First-principles data

## NiO (Fm-3m, No. 225)
r²SCAN+DMFT at 600 K, paramagnetic results
largest instantaneous local moment along one axis by DMFT: 1.91 μB
paramagnet's largest lasting local moment along one axis by DMFT: 1.88 μB
gap of the paramagnet by DMFT: 5.0 eV
experimental value: band gap 3.6 eV (direct)

## spinel HgCr2S4
r²SCAN+DMFT at 600 K with a fixed double counting results
mean lasting moment of the Cr atoms by DMFT: 3.07 μB